DFT (LDA) gives tetragonal Zr3Si5C8 (P-4, no. 81) (ε_biax = +1.5% in the (100) plane) a c-axis length of 9.077 Å, a ρ of 4.336 g/cc, an avg. NN distance r_NN of 1.947 Å, a shortest bond length from C to its first coordination sphere of 1.893 Å, a first-shell C bond distance (max.) of 2.156 Å and an ε_zz (z normal to the (100) plane) of -1.754 %.